## AlOs in Pm-3m, #221, anti-site disordering, degree of long-range order 0.75 on a scale from 0 (random) to 1 (ordered), ferromagnetic initial guess
DFT (PBEsol) results
remark: relaxed without spin
density of states at the Fermi level: 0.56 states/(eV atom)
total energy per atom referenced to the perfect lattice: 0.109 eV/atom

## AlZr in Cmcm, #63, anti-site disordering, LRO parameter 0.00, ordered = 1, random = 0
LDA on PBEsol geometries results
remark: the lattice partly rebuilt itself on relaxing; a cell changed shape, which a film might not allow
density of states at the Fermi level: 0.75 states/(eV atom)
total energy per atom referenced to the perfect lattice: 0.185 eV/atom

## cobalt monosilicide in P2_13, #198, freestanding 1.77-nm-thick (111)-oriented thin film, 28-atomic-layer slab, asymmetrically terminated, top ending in Co and truncated 0.71 Å above the next Si layer
PBEsol on rescaled r2SCAN geometries results
remark: functionals differ widely on its moments
density of states at the Fermi level: 0.493 states/(eV atom)

## Ni45Al30N25 (amorphous), MQ structure, ferromagnetic initial magnetization
r2SCAN on PBEsol geometries results
remark: its elements have begun to separate, so it may depend on the cell's size; this functional tends to overestimate metals' moments; a learned potential made the glass
density of states at the Fermi level: 0.42 states/(eV atom)

## NbP in I41md, free-standing 1.09 nm thick (112) film, 10 atomic layers, unlike faces with the top one Nb-terminated, with 3.4 N atoms/nm² adsorbed in an ordered layer on the top face
RPBE on rescaled r2SCAN geometries results
remark: functionals differ widely on its moments
electronic density of states D(E_F) per atom of the conducting material: 0.435 states/(eV atom)

## tantalum monocarbide in Fm-3m, #225, freestanding 1.74-nm-thick (110)-oriented thin film, number of atomic layers N = 11
PBEsol + non-self-consistent spin-orbit coupling on rescaled r2SCAN geometries results
density of states at the Fermi level: 0.360 states/(eV atom)

## TaP in I41md, free-standing 1.14 nm thick (001) film, 8 atomic layers, unlike faces with the top one Ta-terminated, with 9 O atoms/nm² adsorbed in an ordered layer on the top face
DFT (r2SCAN) results
electronic density of states D(E_F) per atom of the conducting material: 0.224 states/(eV atom)

## Al3Ru2 in I4/mmm, #139, freestanding [100]-oriented nanowire, 0.63 nm in diameter,, 7 atoms per unit cell, composition Al4Ru3
PBEsol + non-self-consistent spin-orbit coupling on rescaled r2SCAN geometries results
remark: its moments gain little, and may vanish with more k-points; run without spin, though it may be magnetic
density of states at the Fermi level: 1.15 states/(eV atom)

## niobium arsenide in I4_1md, #109, freestanding 2.95-nm-thick (001)-oriented thin film, asymmetric slab of 20 atomic layers, ordered H adlayer (8.3 atoms/nm²) on the Nb-terminated top surface
DFT (r2SCAN) results
remark: magnetic here, unlike the bulk, perhaps spuriously; its moments are unsure; functionals differ widely on its moments; not relaxed again in its lowest spin state; another spin state competes
electronic density of states D(E_F) per atom of the conducting material: 0.189 states/(eV atom)

## ditantalum nitride in P-3m1, #164, freestanding 0.44-nm-thick (10-10)-oriented thin film, 5 atomic planes thick, tantalum outermost on each side, initially 0.89 Å from the tantalum plane beneath
PBEsol on rescaled r2SCAN geometries results
density of states at the Fermi level: 1.15 states/(eV atom)

## niobium disilicide in P6_222, #180, freestanding [0001]-oriented nanowire, 1.01 nm in diameter,, 36 atoms per unit cell, composition Nb12Si24
DFT (r2SCAN) results
remark: partly reconstructed from the ideal cut; magnetic here, unlike the bulk, perhaps spuriously; functionals differ widely on its moments; its moments gain little, and may vanish with more k-points
density of states at the Fermi level: 0.431 states/(eV atom)

## copper dialuminide in I4/mcm, #140, freestanding 1.1-nm-thick (100)-oriented thin film, 11 atomic layers, Al termination on both faces, as-cut d_12 = 1.09 Å to the subsurface Al layer, ordered F overlayer on the top face, coverage 3.5 atoms nm⁻²
RPBE on rescaled r2SCAN geometries results
remark: partly reconstructed from the ideal cut
electronic density of states D(E_F) per atom of the conducting material: 0.363 states/(eV atom)

## HfAl3 in I4/mmm, #139, freestanding [110]-oriented nanowire, 0.56 nm in diameter,, D0₂₂ phase, 8 atoms per 1D unit cell, Al6Hf2
DFT (r2SCAN) results
remark: partly reconstructed from the ideal cut; magnetic here, unlike the bulk, perhaps spuriously; functionals differ widely on its moments
density of states at the Fermi level: 0.406 states/(eV atom)

## Al3Sc in Pm-3m, randomly placed Mo atoms on Sc sites, 12.0 per 100 lattice sites, or 48% of the Sc sites
DFT (PBEsol) results
density of states at the Fermi level: 0.51 states/(eV atom)

## Ni3Al in Pm-3m, antisite disorder, long-range order parameter 0.74, where 1 is ordered and 0 random, begun with parallel moments
LDA on PBEsol geometries results
remark: any ferromagnetism of this host is weak, and may not be real
density of states at the Fermi level: 1.1 states/(eV atom)
total energy per atom referenced to the perfect lattice: 0.055 eV/atom

## nickel monosilicide in Pnma, #62, Ti randomly substituted for Ni, defect-to-lattice-site ratio 12.0:100, corresponding to 24% of the nickel positions
LDA on PBEsol geometries results
remark: the lattice partly rebuilt itself on relaxing; a cell changed shape, which a film might not allow
density of states at the Fermi level: 0.46 states/(eV atom)

## Al in Fm-3m, randomly placed Ar atoms on Al sites, 2.9 per 100 lattice sites
LDA on PBEsol geometries results
remark: many defects may have changed form on relaxing
density of states at the Fermi level: 0.42 states/(eV atom)

## YAl3 in P6_3/mmc, #194, anti-site disordering, LRO parameter 0.00, ordered = 1, random = 0
LDA on PBEsol geometries results
remark: the lattice partly rebuilt itself on relaxing; a cell changed shape, which a film might not allow
density of states at the Fermi level: 0.52 states/(eV atom)
total energy per atom referenced to the perfect lattice: 0.218 eV/atom

## cobalt in P6_3/mmc, #194, freestanding 0.79-nm-thick (0001)-oriented thin film, 4 layers of atoms, upper face decorated with ordered chlorine adatoms at an areal density of 9.6 nm⁻²
r2SCAN on rescaled PBEsol geometries results
remark: a lower magnetic state may have been missed
electronic density of states D(E_F) per atom of the conducting material: 0.496 states/(eV atom)

## hafnium disilicide in Cmcm, #63, freestanding 1.7-nm-thick (010)-oriented thin film, 11 atomic layers thick, Si surface and Hf subsurface layers on each side, 2.10 Å apart before relaxation
DFT (r2SCAN) results
density of states at the Fermi level: 0.340 states/(eV atom)

## Al3Os2 in I4/mmm, #139, freestanding [110]-oriented nanowire, 0.63 nm in diameter,, 10 atoms per unit cell, composition Al6Os4
DFT (r2SCAN) results
remark: magnetic here, unlike the bulk, perhaps spuriously; functionals differ widely on its moments; another spin state competes
density of states at the Fermi level: 0.403 states/(eV atom)

## hafnium mononitride in Fm-3m, #225, freestanding [100]-oriented nanowire, 0.44 nm in diameter,, 6 atoms per unit cell, composition Hf3N3
PBEsol on rescaled r2SCAN geometries results
remark: run without spin, though it may be magnetic
density of states at the Fermi level: 0.711 states/(eV atom)

## RuAl in Pm-3m, randomly placed P atoms on Al sites, 2.8 per 100 lattice sites, or 6% of the Al sites
r2SCAN on PBEsol geometries results
density of states at the Fermi level: 0.70 states/(eV atom)

## Al3Cu2 in P-3m1, #164, freestanding [10-10]-oriented nanowire, 0.48 nm in diameter,, 9 atoms per unit cell, composition Al5Cu4
PBEsol on rescaled r2SCAN geometries results
remark: partly reconstructed from the ideal cut
density of states at the Fermi level: 0.286 states/(eV atom)